{"formula": "K2SCl4", "sg": "I4/mmm", "xc": "vdW-DF2", "remark": "doubtful", "electron band mass [mₑ]": 0.84}
{"formula": "IrV3Zr2", "sg": "R-3m", "xc": "r2SCAN", "mean atomic volume [Å³/atom]": 16.5}
{"formula": "SnMoTi2", "sg": "Cmcm", "xc": "PET-OMat-S (machine-learned potential)", "mean atomic volume [Å³/atom]": 17.3}
{"formula": "NaK2RbBr4", "sg": "P2/m", "case": "+3% biaxial strain in the (001) plane, other dimensions held", "xc": "r2SCAN+D3(BJ)-ATM", "lowest Γ-point phonon frequency excluding acoustic modes (imaginary reported as negative) [cm-1]": 38.56, "one-third of the trace of the high-frequency dielectric tensor": 2.454, "long-wavelength index of refraction (isotropic average)": 1.567}
{"formula": "PNO2Cl6", "sg": "C2/m", "xc": "r2SCAN+D3(BJ)", "remark": "doubtful", "hole effective mass m_h* harmonically averaged over directions [mₑ]": 2.318}
{"formula": "GaInAg2", "sg": "P4/mmm", "xc": "PBEsol", "remark": "doubtful", "Fermi-surface average of v_F [10⁵ m/s]": 10.96}
{"formula": "Zr2CdN", "sg": "R3m", "xc": "r2SCAN", "ρλ figure of merit for basal-plane transport [10⁻¹⁶ Ω m²]": 14.42, "ρλ product along [001] [10⁻¹⁶ Ω m²]": 23.43}
{"formula": "AlCoSi", "sg": "P2_1/m", "xc": "PBEsol", "elastic Debye temperature θ_D [K]": 586.1}